DFT results

DFT-r2SCAN gives BiRbO3 (space group R-3) a bulk modulus K of 59 GPa. r²SCAN+rVV10 gives the (11-1) surface of Ag2Sn2Te3 (space group P21/c) (remark: perhaps lowered by a distortion) a specific surface energy of 0.3 J/m2. r²SCAN+rVV10 gives BeTe (space group P63mc) a lattice thermal conductivity κa at room temperature from r2SCAN BTE calculations of 62.94 W/mK, a b-axis lattice thermal conductivity at room temperature from the Boltzmann transport equation with r2SCAN of 62.94 W/mK, a lattice contribution to the c-axis thermal conductivity at room temperature from Boltzmann transport theory at the r2SCAN level of 47.22 W/mK, a Λ at κ_cum/κL = 0.5 (r2SCAN phonon BTE, 300 K) of 147.3 nm, a direction-averaged phonon thermal conductivity of the isotopically pure crystal at room temperature from the Boltzmann transport equation with r2SCAN of 110.43 W/mK and a four-phonon scattering fraction for heat-carrying modes at room temperature from the Boltzmann transport equation with r2SCAN of 10.3 %. DFT-r2SCAN gives CeBaN2 (space group P63/mmc) a shear modulus of 45 GPa and a tensile modulus of 119 GPa.